Calculated properties

PtAg₃ in Pm3̄m, (111)-oriented surface, thickness t = 4.6 Å by DFT (PBEsol) (remark: doubtful) => density of states within about 0.2 eV of the Fermi level 0.364 states/eV per atom
ordered Hf₀.₅Zr₀.₅N in P4/mmm, (110)-oriented surface, thickness t = 11.4 Å by WC => density of states within about 0.2 eV of the Fermi level 0.322 states/eV per atom
LaAuSb₂ in P4/nmm, (100)-oriented surface, thickness t = 8.8 Å by DFT (LDA) (remark: doubtful) => density of states within about 0.2 eV of the Fermi level 0.416 states/eV per atom
Pd3Ni in C2/c, (001) surface, 8.8 Å film by DFT (PBEsol) => density of states within about 0.2 eV of the Fermi level 1.656 states/eV per atom, spin polarisation near the Fermi level -65.53 %, largest spin moment on one atom 1.022 μB
YPdGe in F4̄3m, (110)-oriented surface, thickness t = 11.4 Å by DFT (r2SCAN) (remark: doubtful) => density of states within about 0.2 eV of the Fermi level 0.499 states/eV per atom
AuCuSnBi in P3m1, (112̄0)-oriented surface, thickness t = 4.4 Å by DFT (PBEsol) => density of states within about 0.2 eV of the Fermi level 0.358 states/eV per atom
WNb, (100) film, thickness t ≈ 10 Å by DFT (LDA) => density of states within about 0.2 eV of the Fermi level 1.215 states/eV per atom
WMo₂ in Fmmm by DFT (LDA) => density of states within about 0.2 eV of the Fermi level 0.578 states/eV per atom, mean Fermi velocity 7.423 10⁵ m/s
ordered PtGe₀.₅Si₀.₅ in Pmc2₁, (010)-oriented surface, thickness t = 18.3 Å by DFT (LDA) => density of states within about 0.2 eV of the Fermi level 0.383 states/eV per atom
MnGaGe in P4/nmm by DFT (r2SCAN) => density of states within about 0.2 eV of the Fermi level 0.502 states/eV per atom, spin polarisation near the Fermi level -7.28 %, largest spin moment on one atom 3.032 μB [measured: ordered moment = 1.66 μB (Cu2Sb type, for Mn, M(I) site)]
Ti (titanium), (11-20) film, ≈9 Å thick, Ti → Nb substitution at the outermost Ti sites by DFT (PBE) => density of states within about 0.2 eV of the Fermi level 1.627 states/eV per atom
ordered NiSe₀.₅Te₀.₅ in R3m, sheet, 4-layer-thick film by PBE+D3(BJ) => density of states within about 0.2 eV of the Fermi level 0.740 states/eV per atom
VWMoSi6 in Fmm2, (100) surface, 9.0 Å film by DFT (PBEsol) => density of states within about 0.2 eV of the Fermi level 0.701 states/eV per atom
Nb3Te4 in P63/m, (0001) surface, 9.1 Å film by DFT (LDA) => density of states within about 0.2 eV of the Fermi level 0.876 states/eV per atom
Cu in Fm-3m, (110) surface, 3.8 Å film by DFT (PBE) (remark: doubtful) => density of states within about 0.2 eV of the Fermi level 0.312 states/eV per atom
MnTiSb₂ in P3̄m1, (112̄0)-oriented surface, thickness t = 4.0 Å by DFT (LDA) => density of states within about 0.2 eV of the Fermi level 0.644 states/eV per atom, spin polarisation near the Fermi level -3.14 %, largest spin moment on one atom 3.589 μB